- Cr adatom on free-standing monolayer 2H-MoS2: DFT-HSE06 (remark: a hybrid suits the metal reservoir poorly; not checked against measurements) formation energy when neutral (from bcc Cr) 2.01 eV
- Pb-for-S substitution in a freestanding 2H-phase WS2 monolayer: r²SCAN+rVV10 (remark: a lower bound, as the guest's own compounds aren't counted; not checked against measurements) formation energy when neutral (W-rich, with Pb from fcc Pb) 1.97 eV, formation energy when neutral (S-rich, with Pb from fcc Pb) 3.24 eV
- carbon-for-selenium substitution paired with a neighbouring selenium vacancy within the same selenium sublayer of free-standing 1L 2H-WSe2: r²SCAN+rVV10 (remark: not checked against measurements) formation energy when neutral (from graphite and solid Se) 6.03 eV